Simulation summary

rMS-RPBEl run on K2SiN2 (I4/mmm) finished: volume = 23.9 Å³/atom